crystal & system & theory & remark & result \\
\hline
InGaZnO$_{4}$ in the amorphous phase & O atom (bonded to 1 In, 2 Ga and 1 Zn; 2.64 Å from the defect) at an O vacancy holding two H (charge 0; as two H on metals; the missing O was bonded to 2 Ga and 1 Zn; nearest metals Ga at 1.7 Å, Ga at 1.9 Å, Zn at 2.0 Å, Zn at 3.8 Å and In at 3.9 Å) & r2SCAN meta-GGA & such values missed their lab check; a learned potential made the glass & ¹⁷O quadrupolar coupling constant C_Q 3.19 MHz; EFG asymmetry parameter η 0.39 \\
amorphous phase of In-Ga-Zn-O with 1:3:2 cation stoichiometry & O atom (bonded to 1 Ga and 3 Zn; 3.17 Å from the defect) at interstitial H (charge -1; as a hydroxyl; nearest metals Ga at 2.3 Å, Zn at 2.5 Å, Ga at 2.8 Å, Zn at 2.8 Å and Ga at 2.9 Å) & LAK on r2SCAN geometries & such values missed their lab check; a learned potential made the glass; metals trap two of the electrons, and in HSE06 such forms are almost never as stable as charge +1 & ¹⁷O quadrupolar coupling constant C_Q 2.26 MHz \\
amorphous phase of In-Ga-Zn-O with 2:1:1 cation stoichiometry & O atom (bonded to 1 In, 1 Ga and 1 Zn; to 2 Ga and 1 Zn without the defect; 1.77 Å from the defect) at an O vacancy (charge +2; the missing O was bonded to 2 In and 2 Ga; nearest metals In at 2.2 Å, In at 2.5 Å, Ga at 2.5 Å, Ga at 2.6 Å and In at 3.0 Å) & r2SCAN meta-GGA & such values missed their lab check; a learned potential made the glass; includes a lasting rearrangement of the glass & ¹⁷O quadrupolar coupling constant C_Q -4.64 MHz; EFG asymmetry parameter η 0.71 \\
a-In-Ga-O (cation ratio In:Ga = 1:1) & O atom (bonded to 1 In and 2 Ga; 3.46 Å from the defect) at an O vacancy holding one H (charge -1; as H on metal; the missing O was bonded to 3 In and 1 Ga; nearest metals Ga at 1.7 Å, In at 1.8 Å, In at 2.5 Å, Ga at 3.6 Å and Ga at 3.7 Å) & r2SCAN meta-GGA & such values missed their lab check; a learned potential made the glass; metals trap two of the electrons, and in HSE06 such forms are almost never as stable as charge +1 & ¹⁷O quadrupolar coupling constant C_Q 4.70 MHz; EFG asymmetry parameter η 0.15 \\